Computed values

rubidium lanthanum copper oxide (RbLaCuO3) (Imm2), at 2 GPa by LDA => density of states within about 0.2 eV of the Fermi level 0.152 states/eV per atom